First-principles data

Hf2CS MAX phase was studied in PET-MAD-S 1.6 (machine-learned potential), where its elastic stiffness constant C44 equals 141.1 GPa, its Poisson's ratio (Hill) equals 0.193, its longitudinal sound speed in the polycrystalline material equals 5.473 km s⁻¹, its isotropic aggregate VS equals 3.375 km s⁻¹ and its elastic Debye temperature θD equals 450.9 K.
Within SCAN, Sc5FeAg4 [P4/mmm] (remark: doubtful: it includes the strain energy of another functional's geometry) is found to have a formation energy per atom of -0.30 eV atom⁻¹.